Simulation summary

With HSE06, we obtain for MgZnTiO4 in Imma a calculated band gap of 3.90 eV.